compound & system & theory & remark & E$_{surf}$ (mean of both faces, relative to the crystal and free H2O at 0 K) [J m⁻²] & E$_{form}$ from bulk monoclinic P21/c and free molecular H$_{2}$O at 0 K [meV per cation] & parent-crystal ΔE vs. bulk monoclinic (P21/c) [meV per cation] & formation energy per pair of surface charges from the clean film and H$_{2}$O (negative when energetically favoured) [eV] \\
\hline
slab model of the orthorhombic Pca21 HfO$_{2}$ (011) surface (free-standing, 6 cation layers) & P along c, adsorption of 1 OH⁻ on the P+ surface and 1 H⁺ on the P− surface per 37 Å² & r²SCAN on r²SCAN+rVV10 geometries & not checked against measurements & 1.25 & 542.9 & 61.7 & -3.320 \\